According to r²SCAN, CrCo4Al5 (P4/mmm) has a states at the Fermi level of 0.25 per eV per atom.